Computed values

Ba5Ti4Ge(BO3)10 in R-3c
functional: r²SCAN+rVV10
compression modulus: 111 GPa

Co₄Si₇ in R-3m, rhombohedral, (01-18) facet, spin polarisation off
functional: r²SCAN
vacuum work function: 4.84 eV

Cd₃Cs₂S₆ in C2/c, monoclinic
functional: r²SCAN+rVV10
G-modulus: 10 GPa
Young modulus: 27 GPa

NiScSbO5 in Cc
functional: r²SCAN+U
formation energy from the elements: -2.26 eV atom⁻¹

In₂Ge₂S₃ in P-3m1, trigonal
functional: r²SCAN+rVV10
atomic volume: 23.9 Å³ per atom

Fe₄DyBaO₇ in P1, triclinic
functional: r²SCAN+U+rVV10
remark: 4f moments left out; the magnetic order is undecided
net magnetization: 0.08 μB per atom

MoFe₃O₆ in Ia-3, cubic, transition: Néel
functional: HSE06 fit to orders
Curie–Weiss temperature ΘCW from a spin-model fit to HSE06 energies of magnetic orders: -914 K

sulphur in P3₂21, trigonal
functional: QSGW with the vertex
minimum vertical gap Eg,dir at the vertex-corrected QSGW level: 3.70 eV
vertex-corrected QSGW band gap: 3.59 eV
expt.: S (Fddd): band gap = 2.65 eV (direct)

Ti6CuGa in I4/mmm
functional: r²SCAN
mass density: 5.44 g/cm3
decomposition energy (negative if stable): 17 meV atom⁻¹
cohesion energy: 4.55 eV atom⁻¹
DOS(EF): 0.68 per eV per atom

Cs₃C₂N₂Cl in P-3m1, trigonal
functional: r²SCAN
atomic volume: 28.2 Å³ per atom

Ga₂Mg₃O₄ in R-3m, rhombohedral
functional: r²SCAN
formation energy from the elements: -2.19 eV atom⁻¹

AlAgV₂ in P4/nmm, tetragonal
functional: r²SCAN
mass density: 6.52 g/cm3
cohesion energy: 4.15 eV atom⁻¹
DOS(EF): 0.12 per eV per atom

Fe₅Si in P-3m1, trigonal
functional: PBEsol+DMFT at 600 K with a fixed double counting, paramagnetic
Eg (DMFT, paramagnetic): 0.0 eV
largest DMFT instantaneous on-site magnetic moment (z component): 2.60 μB
largest screened local moment along one axis from paramagnetic DMFT: 2.30 μB

double perovskite cesium silver indium bromide
functional: HSEsol
net magnetization: 0.00 μB per atom

Ba₂AsI in R-3m, rhombohedral, light: lamp, lifetime: 1, gap: HSE06, bands: semilocal
functional: a photovoltaic cell's simulation (drift-diffusion, with HSE06's gap and AMSET on r²SCAN's bands)
power conversion efficiency under lamp illumination: 19.3 %
open-circuit voltage under lamp illumination: 0.83 V
Jsc/Pin under the lamp: 315 mA/W
fill factor under lamp illumination: 73 %

BiAuKRb in P2₁/m, monoclinic
functional: r²SCAN+rVV10
calculated bandgap: 1.19 eV

AlFe₃Nb₂ in P6₃/mmc, hexagonal
functional: r²SCAN
largest local moment: 2.29 μB
spontaneous magnetization: 0.00 T
magnitude of the spin polarisation of the Fermi-level density of states: 0.00 %
lowest energy among non-FM spin configurations, referenced to FM: -31 meV per magnetic atom

IrSbTe3 in Pc, no spin
functional: r²SCAN+rVV10
mass density: 8.63 g/cm3
cohesion energy: 3.77 eV atom⁻¹
DOS(EF): 0.237 per eV per atom

Sn₂Au₂ThCa in P-4m2, tetragonal
functional: r²SCAN
compression modulus: 79 GPa

palladium monocarbide in Cmmm, orthorhombic
functional: r²SCAN+rVV10
mass density: 6.39 g/cm3
decomposition energy (negative if stable): 1031 meV atom⁻¹
cohesion energy: 5.05 eV atom⁻¹
DOS(EF): 0.42 per eV per atom

Sr₅GeAs₂ in I-4, tetragonal
functional: r²SCAN
mass density: 3.98 g/cm3
decomposition energy (negative if stable): 72 meV atom⁻¹
cohesion energy: 3.34 eV atom⁻¹
DOS(EF): 0.06 per eV per atom

IrBa₃O₆ in I4/m, tetragonal
functional: r²SCAN
mass density: 7.06 g/cm3
decomposition energy (negative if stable): -1 meV atom⁻¹
cohesion energy: 5.26 eV atom⁻¹

ZrRaF₆ in Fm-3m, cubic
functional: HSE06
calculated bandgap: 8.91 eV

ZrK₂Rb₂Po₄ in Pbcn, orthorhombic
functional: r²SCAN
formation energy from the elements: -1.05 eV atom⁻¹